Computed values

Bi3SbTe6 (P2_1/m) by r²SCAN+rVV10 → bulk elastic modulus 26 GPa
Sc3Te6Tl2 (C2/m) by r2SCAN → bulk elastic modulus 29 GPa
PbSe3 (P2_1/m) by r²SCAN+rVV10 → bulk elastic modulus 20 GPa
Ruddlesden-Popper Ba2O4Pb by r2SCAN → bulk elastic modulus 97 GPa
GeLi2Te3 (Cmc2_1) by r²SCAN+rVV10 → bulk elastic modulus 25 GPa
Cu2Mo3Se4 (P-1) by r2SCAN → bulk elastic modulus 52 GPa
Au3CaSn2 (Pnma) by r2SCAN → bulk elastic modulus 67 GPa
NTi3Zn3 (Fd-3m) by r2SCAN → bulk elastic modulus 151 GPa